formula; space group; system; functional; remark; result; expt.
W2Mo2SeTe7; Pm; bismuth substitutional on tellurium (site 5 of 7), 1 out of 14; r2SCAN+D3(BJ); -; "lattice constant a 6.234 angstrom; b lattice parameter 3.463 angstrom; cell parameter along the c axis 13.91 angstrom; doped-site bond distance d_avg, averaged over the 3 nearest neighbours 2.836 angstrom; change in average atomic volume -1.125 %"; -
PdNiGeSi; P21; -; PBEsol; -; heat of formation -0.38 eV atom⁻¹; -
Nb2WCN2; P3m1; (11-20) surface, 8.8 Å film; PBE; -; surface energy σ 3.02 J/m2; -
B1 magnesium selenide(110); -; 5.8 Å thin film; PBEsol; -; ionization energy 4.56 eV; -
InGa3P2As2; Fmm2; -; PBE; -; V/N 23.6 Å³/atom; -
SrN2; I4/mmm; neutral Sr vacancy, 24-atom cell; r2SCAN; -; average DOS within approximately ±0.4 eV of the Fermi level 0.507 states/eV per atom; -
WMoO4; Cm; sheet, 2 layers; PBE; -; ionization energy 6.45 eV; -
alpha-lithium aluminum oxide(11-20); -; 12.7 Å thin film; PW91; -; electron affinity (EA) 2.33 eV; -
zinc sulphate (ZnSO4); I-4; (100) face, 10.0 Å thin film; HSE06@PBE; -; theoretical smallest direct gap 6.199 eV; -
InAl2P3; Cm; -; PBE+D2; -; "theoretical widest DOS gap near the Fermi level EF 1.812 eV; theoretical ε(lowest unoccupied) − ε(highest occupied) 1.812 eV"; -
Ga2PAs; P3m1; (11-20) surface, 9.8 Å film; HSE06@PBE; -; theoretical E_gap 1.97 eV; bulk GaP0.5As0.5 (alloy, F-43m): band gap 2.05 eV
TaInPI; P3m1; nanosheet, 2-layer-thick film; rev-vdW-DF2; -; average DOS within approximately ±0.2 eV of the Fermi level 0.571 states/eV per atom; -
SnSb2Te4; R-3m; nanosheet, number of layers: 1; LDA; doubtful: it includes the strain energy of another functional's geometry; heat of formation -0.08 eV atom⁻¹; -
Zr2TaC3; P-3m1; (10-10) surface, 11.2 Å film; r2SCAN; -; average DOS within approximately ±0.2 eV of the Fermi level 0.323 states/eV per atom; -
SnSi2C3; Imm2; neutral carbon monovacancy (4-fold site), 30-atom supercell, elemental reference states; PBE+D3; doubtful: it includes the strain energy of another functional's geometry; defect formation enthalpy ΔHf 1.72 eV; -
HfSeTe; P3m1; bismuth substitutional on selenium, 1 out of 9; PBE+D3(BJ); -; substitution energy 2.46 eV; -
CFTS (Cu2FeSnS4); Fmm2; gallium substitutional on tin, 1 out of 4; PBEsol; -; theoretical ε(lowest unoccupied) − ε(highest occupied) 0.000 eV; -
TaNbN2(11-20); P-6m2; 8.9 Å thin film; optB88-vdW; -; work function φ 4.28 eV; -
cobalt orthosilicate (Co2SiO4); Fd-3m; neutral silicon antisite on the cobalt site, 28-atom supercell; PBE; -; "average outward breathing displacement of the defect's nearest neighbours -0.241 angstrom; maximum atomic displacement in the host lattice 0.430 angstrom"; -
NiPtAl14; Cmmm; -; PET-OMat-S (machine-learned potential); -; heat of formation -0.17 eV atom⁻¹; -
VNiSi(110); F-43m; 9.6 Å thin film; PBE; -; total magnetic moment per atom 0.00 μ_B/atom; -
LiAuCuIn; F-43m; -; PBEsol; -; V/N 15.2 Å³/atom; -
Ba2HfZrO6; P4/mmm; F substituting for O (next to 2 Hf), 1 in 18; AM05; -; "theoretical widest DOS gap near the Fermi level EF 3.297 eV; theoretical ε(lowest unoccupied) − ε(highest occupied) 0.000 eV"; -
NbTi3Si2Ge2; Pm; -; PBE+rVV10L; -; average DOS within approximately ±0.4 eV of the Fermi level 0.597 states/eV per atom; -